DFT results

Within r2SCAN meta-GGA, NaTiIO₆ [P3̄1c] is found to have an electron effective mass of 1.10 m_e.
Ti₂Mn₂Ir₂GaGe [P4̄m2] was studied in r2SCAN meta-GGA, where its quadrupole coupling size (Ga) equals 9.31 MHz, its highest NQR line (Ga) equals 4.65 MHz, its field gradient Vzz (Ge) equals 3.85 ×10²¹ V/m², its field gradient's asymmetry (Ge) equals 0.00, its quadrupole coupling size (Ge) equals 18.3 MHz and its highest NQR line (Ge) equals 3.04 MHz.
Within r2SCAN meta-GGA, Y12Fe2In3 [I4/mmm] is found to have a states at the Fermi level of 0.50 per eV per atom.
Within r2SCAN meta-GGA, Ba₃Hf₂O₅S₂ [I4/mmm] is found to have an elastic constant (C11) of 229 GPa, an elastic constant (C12) of 89.1 GPa, an elastic constant (C13) of 34.4 GPa, an elastic constant (C33) of 146 GPa, an elastic constant (C44) of 41.4 GPa and an elastic constant (C66) of 103 GPa.
Within r2SCAN meta-GGA, Mg₃Ir [P6₃cm] is found to have a permittivity at 633 nm (ε1) of -3.3 and a permittivity at 633 nm (ε2) of 17.
Within r2SCAN+rVV10, PuBr₂Cl₄ [C2/m] is found to have an electron density of states mass of 13 m_e, an effective density of conduction states at 300 K of 1.1e+21 per cm³, a distance to the next conduction band of its spin of 0.00 eV, a distance to the conduction bottom of the other spin of 1.22 eV, a hole mass of 2.9 m_e and a hole density of states mass of 4.6 m_e.
Sc5Bi4 [I4/m] was studied in r2SCAN+rVV10, where its shear modulus equals 18.6 GPa, its Young's modulus equals 48.7 GPa, its Poisson ratio equals 0.31, its density equals 6.64 g/cm³, its hydrostatic bulk modulus equals 42.0 GPa and its universal anisotropy index equals 1.9.
Within r2SCAN+U shifted to the HSE06 gap, Ca₃Fe₂Ga₂O₁₀ [Pc] is found to have a theoretical onset above band gap of 0.28 eV, an onset of direct absorption at 10 per μm of 1.91 eV, a direct absorption at 589 nm of 20 per μm and an efficiency of an ideal solar cell 0.5 μm thick by direct absorption of 25.1 %.
YMg₄Pd₅ [P4/mmm] was studied in r2SCAN meta-GGA, where its interband ε2 (3 eV) equals 6.4 and its interband ε2 (5 eV) equals 4.6.
ZrAuGaSn [Pmmm] was studied in r2SCAN meta-GGA, where its electrons per atom (filled shells, Zr 4d) equals 3.3, its band centre from the Fermi level (filled shells, Zr 4d) equals -2.45 eV, its electrons per atom (filled shells, Au 5d) equals 9.6, its band centre from the Fermi level (filled shells, Au 5d) equals -5.16 eV, its electrons per atom (filled shells, Ga 4s) equals 1.3 and its band centre from the Fermi level (filled shells, Ga 4s) equals -6.44 eV.
Within r2SCAN meta-GGA, RbZnBP2O8 [P-1] is found to have a distance to the next valence band of 0.00 eV.
Within r2SCAN meta-GGA, TiMoNi14 [P4/mmm] is found to have a volume of 11.0 Å³/atom.